Calculated properties

When interstitial manganese in tetragonal PbTiO3 is calculated with DD-RSH-CAM (remark: a lower state may be missing; a further charge may be stable; this method missed its lab check), the lowest thermodynamically stable charge state is 0.00 e.

When an O atom (bonded to 1 Si at 1.61 Å and 1 As at 1.83 Å with an angle of 114°; bonded to the added As; 3.0 Å into the amorphous SiO2 from the interface at the Si face (0001) of 4H-SiC) at a Si dangling bond (backed by three O) with As in place of the Si (charge 0; 4.7 Å into the amorphous SiO2 from the interface at the Si face (0001) of 4H-SiC) in a stack of SiO2/4H-SiC structure with polar interfaces is calculated with HSE06 ΔSCF (remark: atoms' shifts narrowly missed their lab check; one small model of the interface), the O 1s core-level shift (CLS) referenced to the same atom in the defect-free cell is -0.57 eV.

We ran r²SCAN on HSE06 geometries on the oxygen–sulfur complex (O_N–S_N) in Al1 N1 (charge +1, spin 1/2, about C1 symmetry, nucleus: S with 4 Al at 2.21 to 2.28 Å, part of the defect, 2.28 Å from the atom with the most spin) (remark: this charge is never the stable one) and found that its ³³S nuclear quadrupole coupling constant is -1.28 MHz and its site spin magnetisation (Voronoi-cell integration) is -0.001 electrons.

We ran RPBE + transition-state theory with a kT/h prefactor on the •Si≡O3 defect near the interface of SiO2 on Si-strained Si0.5Ge0.5(001) (3.6 Å into the amorphous SiO2 from interface 2, total charge 0, reaction: Si-H + H2O → Si-OH + H2) (remark: one path at one site in one model; an end point may not be fully relaxed; not checked against measurements) and found that its log10(kf/s⁻¹) with zero-point energy correction at 125 °C is -2.9 and its log10(kf/s⁻¹) with zero-point energy correction at 400 °C is 3.8.